α-quartz SiO2 [P3221, #154], nearest-neighbor F_i–F_i pair, charge -1, spin 1/2, about C1 symmetry, nucleus: O with 2 Si at 1.63 to 1.75 Å, 2.25 Å from the atom with the most spin | HSE06 (remark: this charge is never the stable one; HSE06, which gave the structure, may spread the hole too far) | Fermi contact hyperfine coupling a_iso of ¹⁷O -43.4 MHz | anisotropic ¹⁷O hyperfine coupling constant b (A∥ = a + 2b) -59.3 MHz | electric quadrupole interaction constant eQV_zz/h of O-17 5.93 MHz | η_Q 0.74 | N↑ − N↓ in the atom's Voronoi cell 0.359 electrons | N_s↑ − N_s↓ in the atom's PAW sphere 0.008 electrons
sapphire (Al2O3), nearest-neighbor V_Al–Mg_Al pair, charge -1, spin 1/2, about C1 symmetry, nucleus: O with 4 Al at 1.85 to 2.08 Å, 2.28 Å from the atom with the most spin | HSE06 (remark: the ground state is unsure) | Fermi contact hyperfine coupling a_iso of ¹⁷O -35.9 MHz | anisotropic ¹⁷O hyperfine coupling constant b (A∥ = a + 2b) -24.5 MHz | electric quadrupole interaction constant eQV_zz/h of O-17 3.47 MHz | η_Q 0.70 | N↑ − N↓ in the atom's Voronoi cell 0.140 electrons | N_s↑ − N_s↓ in the atom's PAW sphere 0.005 electrons
monoclinic HfO2 [P21/c], vacancy of O next to a vacancy of O, charge +1, spin 1/2, on the O site with 4 Hf at a mean 2.20 Å and the O site with 3 Hf at a mean 2.08 Å, about C1 symmetry, nucleus: O with 4 Hf at 2.16 to 2.27 Å, 6.05 Å from the atom with the most spin | HSE06 | Fermi contact hyperfine coupling a_iso of ¹⁷O -8.79 MHz | anisotropic ¹⁷O hyperfine coupling constant b (A∥ = a + 2b) -1.21 MHz | electric quadrupole interaction constant eQV_zz/h of O-17 -0.97 MHz | η_Q 0.50 | N↑ − N↓ in the atom's Voronoi cell 0.007 electrons | N_s↑ − N_s↓ in the atom's PAW sphere 0.001 electrons
Hf1 O4 Zr1 [Pc, #7], point defect F_O, polar orthorhombic phase, Hf and Zr in alternate (001) planes, charge 0, spin 1/2, on the O site with 1 Hf and 2 Zr at a mean 2.11 Å, about C1 symmetry, nucleus: O with 2 Hf at 2.13 to 2.18 Å and 2 Zr at 2.14 to 2.18 Å, 2.18 Å from the atom with the most spin | PBEsol on HSE06 geometries | Fermi contact hyperfine coupling a_iso of ¹⁷O 0.37 MHz | anisotropic ¹⁷O hyperfine coupling constant b (A∥ = a + 2b) -5.68 MHz | electric quadrupole interaction constant eQV_zz/h of O-17 -0.75 MHz | N↑ − N↓ in the atom's Voronoi cell 0.073 electrons
m-ZrO2, point defect Ge_Zr, charge -1, spin 1/2, about C1 symmetry, nucleus: O with 3 Zr at 2.10 to 2.20 Å, 2.47 Å from the atom with the most spin | HSE06 (remark: this charge is never the stable one) | Fermi contact hyperfine coupling a_iso of ¹⁷O -34.0 MHz | anisotropic ¹⁷O hyperfine coupling constant b (A∥ = a + 2b) -7.64 MHz | electric quadrupole interaction constant eQV_zz/h of O-17 -0.72 MHz | η_Q 0.79 | N↑ − N↓ in the atom's Voronoi cell 0.057 electrons | N_s↑ − N_s↓ in the atom's PAW sphere 0.004 electrons
InGaZnO4 [P2/m], Cr on Ga's site, Ga and Zn ordered in rows, charge 0, spin 3/2, about Cs symmetry, nucleus: O with 1 Cr at 1.90 Å, 2 Zn at 1.98 Å and 1 Ga at 2.14 Å, 1.9 Å from the atom with the most spin | HSE06 | Fermi contact hyperfine coupling a_iso of ¹⁷O 2.85 MHz | anisotropic ¹⁷O hyperfine coupling constant b (A∥ = a + 2b) 3.01 MHz | electric quadrupole interaction constant eQV_zz/h of O-17 -2.41 MHz | η_Q 0.77 | N↑ − N↓ in the atom's Voronoi cell 0.025 electrons | N_s↑ − N_s↓ in the atom's PAW sphere -0.001 electrons